First-principles data

1. Cd3Se2Te (010) surface [Imm2], d_slab = 6.6 Å: PBEsol γ_surf 0.4 J/m²
2. ZnIr3 (100) surface [I4/mmm], d_slab = 3.8 Å: vdW-DF WF 4.6 eV
3. AuSrP (11-20) surface [P-6m2], d_slab = 4.3 Å: PBEsol IP 3.1 eV
4. AlZr3S [Cmcm], neutral S-on-Al antisite, 30-atom supercell: HSE06 density of states N(E) averaged over approximately E_F ± 0.4 eV 0.440 states/eV per atom
5. RuCoCu2Al6 [P3m1], neutral H interstitial, 30-atom cell: LDA density of states N(E) averaged over approximately E_F ± 0.4 eV 0.333 states/eV per atom
6. GdCu, (110) film, about 12 Å thick: r2SCAN calculated band gap E_g 0.0 eV
7. MgNaRb2F6 [Fm-3m], Mg-site Li, 1 out of 4: WC energy of substitution 5.6 eV
8. FeZr2Sc [P4mm]: r2SCAN+rVV10 density of states N(E) averaged over approximately E_F ± 0.4 eV 0.831 states/eV per atom